r²SCAN run on α-Ga2O3:Ce (R-3c) with Ce_Ga on 3.12% of Ga sites, 1.3×10²¹ cm⁻³, periodic array of neutral dopants, at the undoped r2SCAN lattice, site symmetry 3 (remark: not checked against measurements) finished: average distance from Ce to its nearest neighbors = 2.313 Å, shortest bond length around Ce = 2.164 Å, max. Ce NN distance = 2.463 Å, deviation of the cerium position from the ideal site = 0.44 Å, total moment μ_tot per dopant = 0.91 μ_B, avg. NN bond length of the replaced host atom (undoped) = 1.999 Å